[r2SCAN+rVV10] Mn1 Sb2 Se4 (No. 2), neutral native Sb interstitial, 28 atoms per supercell (remark: not the ground state; doubtful: the cell, or its vacuum, may be too small for this result): density of states within about 0.4 eV of the Fermi energy = 0.108 states/eV per atom, near-E_F spin polarization = 80.56 %